First-principles data

r²SCAN gives Si at the fcc Al Σ5 (310)[001] symmetric tilt GB (substituting for Al on the boundary plane, one solute atom per 1.01 nm²) (remark: this method missed its lab check) a solute segregation energy, referenced to a substitutional site in bulk Al (negative values favour segregation) of -0.27 eV.